Calculated properties

Within PBEsol on r²SCAN+rVV10 geometries, a slab model of the orthorhombic Pca21 HfO$_2$ (110) surface (free-standing, 8 cation layers) (polar axis along c, 3 O replaced by NH on each surface per 36 Å² cell) (remark: not checked against measurements) is found to have a surface energy per unit area (mean of both faces, relative to the crystal and free NH3 and H2O at 0 K) of 2.98 J/m2, an energy with respect to the bulk monoclinic (P21/c) phase and isolated NH$_3$ and H$_2$O molecules at 0 K of 907.9 meV per cation, a relative energy of the parent bulk polymorph, referenced to bulk monoclinic P21/c of 60.0 meV per cation and a reaction energy relative to the bare film per O replaced by NH, with NH$_3$ consumed and H$_2$O released (negative if favorable) of 0.984 eV.

Within HSE06 on r²SCAN+rVV10 geometries, a T-phase (P42/nmc) ZrO$_2$ (001) film with 6 layers of metal ions and vacuum on both sides (hkl in the 3.6 × 3.6 × 5.2 Å cell setting, O → 2 F substitution at a coverage of 2 per 26 Å² on each surface) (remark: not checked against measurements; it may have no barrier to the lower form; only metastable) is found to have a surface energy per unit area (mean of both faces, relative to the crystal and free HF and H2O at 0 K) of -0.85 J/m2, an energy with respect to the bulk monoclinic (P21/c) phase and isolated HF and H$_2$O molecules at 0 K of -132.2 meV per cation, a reaction energy relative to the bare film per O replaced by 2 F, consuming HF and releasing H$_2$O (negative if favorable) of -1.709 eV, a size of the vacuum-level shift from one face to the other of 0.03 eV and a ΔIP vs. bare film (bulk VBM reference, mean of both surfaces) of 0.66 eV.

an m-Hf$_{0.5}$Zr$_{0.5}$O$_2$ (110) slab in vacuum (P21/c, 8 cation layers) (Hf and Zr ordered on alternate planes, bare slab biaxially strained by -3%) was studied in one-shot HSE06 on r²SCAN+rVV10 orbitals and geometries (remark: not checked against measurements), where its surface energy per unit area (mean of both faces, relative to the equally strained crystal) equals 1.59 J/m2, its total energy referenced to the zero-strain bulk monoclinic phase (space group P21/c) equals 524.2 meV per cation and its bulk energy change from the unstrained monoclinic (P21/c) phase to the parent crystal at the slab's strain equals 79.0 meV per cation.

a free-standing (100)-oriented anatase TiO$_2$ film (I41/amd, 8 cation layers thick) (uncovered surfaces) was studied in one-shot HSE06 on r²SCAN+rVV10 orbitals and geometries (remark: not checked against measurements), where its surface energy per unit area (mean of both faces) equals 0.69 J/m2.